Calculated properties

Calculations on FeSi-type RuSi (space group P213) with DFT (r2SCAN) yield an a-axis lattice thermal conductivity at 300 K (r2SCAN, phonon BTE) of 16.03 W/m-K, a lattice contribution to the thermal conductivity along b at 300 K (Boltzmann transport, r2SCAN meta-GGA) of 16.03 W/m-K, a c-axis κ_lat at 300 K from first-principles Boltzmann transport (r²SCAN) of 16.03 W/m-K, a Λ at κ_cum/κ_L = 0.5 (r2SCAN phonon BTE, 300 K) of 71.8 nm, a Tr(κ_L)/3 of the isotopically pure material at 300 K (BTE, r2SCAN functional) of 16.70 W/m-K and a 4-phonon to total scattering rate ratio for heat-carrying modes (phonon BTE, r2SCAN, 300 K) of 3.5 %. Calculations on LaRuSi3 (space group I4mm) with DFT (r2SCAN) yield a total magnetic moment per atom of 0.00 Bohr magnetons per atom.